Calculated properties

rhombohedral Al2AsBi (11-20) (space group R3m) (d_slab = 6.4 Å) was studied in PBE, where its WF equals 4.7 eV.

Within PBEsol, monoclinic AgIrTe4 (010) (space group P2_1/c) (d_slab = 9.9 Å) is found to have a WF of 4.6 eV.

orthorhombic IrTiO4 (010) (space group Cmmm) (d_slab = 6.5 Å) was studied in RPBE, where its WF equals 5.9 eV.

cubic GaLu2Mg (110) (space group Fm-3m) (d_slab = 7.5 Å) was studied in PBEsol, where its WF equals 3.9 eV.

Within PBE, the (010) surface of HfZrSi4 (space group Amm2) (3.7 Å film) is found to have a WF of 4.5 eV.

Within LDA, orthorhombic MoPAs (110) (space group Cmc2_1) (d_slab = 12.4 Å) is found to have a WF of 5.2 eV.

The (001) surface of FeB-type HfSi (space group Pnma) (7.9 Å film) was studied in PBE, where its WF equals 4.0 eV.

Within WC, orthorhombic WNb (100) (space group Cmmm) (d_slab = 9.6 Å) is found to have a WF of 3.3 eV.

Within r2SCAN, a sheet of ZrTi2SnTe8 (space group P2/m) (2 layers) is found to have a WF of 5.1 eV.

Within PBE, rhombohedral Al2CuAg (11-20) (space group R3m) (d_slab = 8.6 Å) is found to have a WF of 4.1 eV.

Within HSE06, a (110)-oriented film of europium monoxide (ca. 9 Å thick, outermost europium exchanged for gadolinium) (remark: doubtful: this k-mesh is coarse for a metal) is found to have a WF of 3.2 eV.

trigonal TiZrHfN3 (11-20) (space group P3m1) (d_slab = 6.3 Å) was studied in r2SCAN, where its WF equals 3.1 eV.

A neutral Sb-on-Cd antisite defect (Sb_Cd) in a sheet of Cd2SbPS6 (30-atom supercell) was studied in PBE (remark: doubtful), where its WF equals 4.9 eV.

Within PBE, the (10-10) surface of Ni2Ge3 (space group P-3m1) (10.5 Å film) is found to have a WF of 4.5 eV.

Within PBEsol, a (001)-oriented film of zirconium disilicide (slab thickness of about 9 Å) is found to have a WF of 4.4 eV.

Within PBE, a (10-10)-oriented film of TiAgGe (thickness t ≈ 12 Å (ordered-cell indices), Pd substitution at the outermost Ag sites) is found to have a WF of 3.8 eV.

orthorhombic WHfO4 (100) (space group Cmmm) (d_slab = 13.5 Å) was studied in LDA, where its WF equals 5.0 eV.

The (11-20) surface of VMoN2 (space group P-6m2) (8.5 Å film) was studied in PBE, where its WF equals 4.3 eV.

Within LDA, tetragonal dinickel boride (101) (space group I4/mcm) (d_slab = 4.9 Å) is found to have a WF of 5.0 eV.

Within PW91, the (100) surface of Pt2GeSi (space group Pmn21) (5.4 Å film) is found to have a WF of 4.8 eV.

A two-dimensional structure of Td-tantalum iridium telluride (1L) was studied in PBE+D3(BJ) (remark: doubtful), where its WF equals 4.4 eV.

Within PBE, tetragonal PtLaGe (110) (space group I4_1md) (d_slab = 6.1 Å) is found to have a WF of 3.5 eV.

An As atom occupying a Se lattice site (As_Se) in a sheet of tungsten sulfoselenide (25% As substitution) was studied in LAK (remark: doubtful), where its WF equals 5.5 eV.

The (10-10) surface of Co2PtSi6 (space group P-3m1) (6.6 Å film) was studied in r2SCAN, where its WF equals 5.0 eV.

orthorhombic Al2CuRu (110) (space group Cmme) (d_slab = 8.6 Å) was studied in r2SCAN, where its WF equals 4.7 eV.

Within PBE, the (11-20) surface of LaY (space group P-6m2) (5.3 Å film) is found to have a WF of 2.9 eV.

Within WC, a two-dimensional structure of monoclinic WTaSe4 (space group C2/m) (2L) is found to have a WF of 5.5 eV.

Within PBEsol, tetragonal Ni2BaAs2 (100) (d_slab = 6.1 Å) is found to have a WF of 3.4 eV.

Within AM05, MgZn2-type Re2Y (10-10) (d_slab = 4.7 Å) is found to have a WF of 2.4 eV.

tetragonal Ti2CN (110) (space group P4/mmm) (d_slab = 8.5 Å) was studied in r2SCAN, where its WF equals 3.4 eV.

Within rVV10, orthorhombic hafnium disilicide (100) (space group Fddd) (d_slab = 6.3 Å) is found to have a WF of 4.0 eV. Experiment gives HfSi2 (Cmcm) a work function of 4.51 eV (298 K).

A (010)-oriented film of NiFeB (thickness ≈ 8 Å, indexed as {100} in the underlying tetragonal cell, Mn substituted for the outermost Fe) was studied in PBE, where its WF equals 3.2 eV.